Simulation summary

Crystal & Symmetry & Case & Functional & Remark & ΔE$_{f}$ [eV/atom] \\
\hline
ordered Hf$_{0.75}$Zr$_{0.25}$S$_{3}$ & - & free-standing 2D crystal & DFT (PBE) & doubtful: it includes the strain energy of another functional's geometry & -1.20 \\
AlGa3N4 & Cm & - & DFT (LDA) & doubtful: it includes the strain energy of another functional's geometry & -0.95 \\
Nb$_{2}$Ta$_{3}$Si$_{3}$C$_{2}$ & Imm2, #44 & - & PET-MAD-S 1.6 (machine-learned potential) & - & -0.26 \\
AlGa$_{3}$N$_{3}$P & Cm, #8 & - & DFT (LDA) & doubtful: it includes the strain energy of another functional's geometry & -0.68 \\